formula; symmetry; method; remark; result
AsIrP; P21/c, #14; r²SCAN + spin-orbit coupling; The undoped crystal's own electrons and holes change the coefficient by 10 μV/K or more up to 10¹⁸ per cm³ at 900 K, and the second set's often at heavier doping and lower temperature too. Those values hang on the gap, and on giving electrons and holes the same relaxation time. r2SCAN usually makes a gap too narrow. HSE06 gives these bands a gap of 1.30 eV; "600 K conductivity-to-relaxation-time ratio (undoped) 0.00084 ×10¹⁸ per Ω m s; 900 K conductivity-to-relaxation-time ratio (undoped) 0.031 ×10¹⁸ per Ω m s"
HfPbS3; Pnma, #62; HSE06 + spin-orbit coupling; -; "σaa/τ at zero doping and T = 900 K 4.9e-05 ×10¹⁸ per Ω m s; intrinsic σ/τ along b at 900 K 5e-05 ×10¹⁸ per Ω m s; undoped electrical conductivity over relaxation time along the c axis at 900 K 6.1e-06 ×10¹⁸ per Ω m s"
CdHg2SeTe2; Cmc21, #36; r²SCAN + spin-orbit coupling; The undoped crystal's own electrons and holes change the coefficient by 10 μV/K or more up to 10¹⁹ per cm³ at 300 K, up to 10²⁰ at 600 K and up to 10²⁰ at 900 K, and the second set's often at heavier doping and lower temperature too. Those values, of which some even have their sign reversed, hang on the gap, and on giving electrons and holes the same relaxation time. r2SCAN can close a real gap. HSE06 gives these bands a gap of 0.25 eV; "300 K conductivity-to-relaxation-time ratio (undoped) 0.44 ×10¹⁸ per Ω m s; 600 K conductivity-to-relaxation-time ratio (undoped) 1.2 ×10¹⁸ per Ω m s; 900 K conductivity-to-relaxation-time ratio (undoped) 2.2 ×10¹⁸ per Ω m s"
AlSeSi; R-3m, #166; r²SCAN + spin-orbit coupling; -; 900 K conductivity-to-relaxation-time ratio (undoped) 0.0018 ×10¹⁸ per Ω m s
CdGaNd; P-62m, #189; r²SCAN + spin-orbit coupling; The undoped crystal's own electrons and holes change the coefficient by 10 μV/K or more up to 10²⁰ per cm³ at 300 K, up to 10²¹ at 600 K and up to 10²¹ at 900 K, and the second set's often at heavier doping and lower temperature too. Those values, of which some even have their sign reversed, hang on the overlap, and on giving electrons and holes the same relaxation time. r2SCAN can close a real gap. In the DFT code and without spin-orbit coupling, HSE06 gives these bands no gap; "300 K conductivity-to-relaxation-time ratio (undoped) 40 ×10¹⁸ per Ω m s; 600 K conductivity-to-relaxation-time ratio (undoped) 41 ×10¹⁸ per Ω m s; 900 K conductivity-to-relaxation-time ratio (undoped) 45 ×10¹⁸ per Ω m s"
InSr; Fdd2, #43; r²SCAN + spin-orbit coupling; The undoped crystal's own electrons and holes change the coefficient by 10 μV/K or more up to 10²⁰ per cm³ at 300 K, up to 10²¹ at 600 K and up to 10²¹ at 900 K, and the second set's often at heavier doping and lower temperature too. Those values, of which some even have their sign reversed, hang on the overlap, and on giving electrons and holes the same relaxation time. r2SCAN can close a real gap. HSE06 gives these bands no gap; "σaa/τ at zero doping and T = 300 K 27 ×10¹⁸ per Ω m s; σaa/τ at zero doping and T = 600 K 33 ×10¹⁸ per Ω m s; σaa/τ at zero doping and T = 900 K 41 ×10¹⁸ per Ω m s; intrinsic σ/τ along b at 300 K 16 ×10¹⁸ per Ω m s; intrinsic σ/τ along b at 600 K 22 ×10¹⁸ per Ω m s; intrinsic σ/τ along b at 900 K 29 ×10¹⁸ per Ω m s"
HgIn2Se4; I-4; r²SCAN + spin-orbit coupling; The undoped crystal's own electrons and holes change the coefficient by 10 μV/K or more up to 10¹⁸ per cm³ at 900 K, and the second set's often at heavier doping and lower temperature too. Those values hang on the gap, and on giving electrons and holes the same relaxation time. r2SCAN usually makes a gap too narrow. HSE06 gives these bands a gap of 1.33 eV; "600 K conductivity-to-relaxation-time ratio (undoped) 0.00041 ×10¹⁸ per Ω m s; 900 K conductivity-to-relaxation-time ratio (undoped) 0.017 ×10¹⁸ per Ω m s"
CuInZrS3; Cmcm; r²SCAN + spin-orbit coupling; The undoped crystal's own electrons and holes change the coefficient by 10 μV/K or more up to 10¹⁸ per cm³ at 600 K and up to 10¹⁹ at 900 K, and the second set's often at heavier doping and lower temperature too. Those values hang on the gap, and on giving electrons and holes the same relaxation time. r2SCAN usually makes a gap too narrow. HSE06 gives these bands a gap of 1.14 eV; "σaa/τ at zero doping and T = 600 K 0.014 ×10¹⁸ per Ω m s; σaa/τ at zero doping and T = 900 K 0.27 ×10¹⁸ per Ω m s; intrinsic σ/τ along b at 600 K 0.0072 ×10¹⁸ per Ω m s; intrinsic σ/τ along b at 900 K 0.11 ×10¹⁸ per Ω m s; undoped electrical conductivity over relaxation time along the c axis at 600 K 0.0084 ×10¹⁸ per Ω m s; undoped electrical conductivity over relaxation time along the c axis at 900 K 0.14 ×10¹⁸ per Ω m s"